Calculated properties

4H-SiC, magnesium-magnesium pair (Mg_Si–Mg_Si), 4H, q = -1, point group C1 (approximately Cs); PBEsol at r2SCAN's lattice (remark: the ground state's spin is unsure); average distance between the defect Mg atom and 4 neighboring C atoms 2.086 angstrom